First-principles data

- KTh2N3 (potassium thorium nitride) (P-3m1): r2SCAN density 7.88 g/cm³, cohesive energy 5.97 eV/atom
- CsTi7Bi3 intermetallic (P-3m1): r²SCAN+rVV10 formation energy -0.24 eV/atom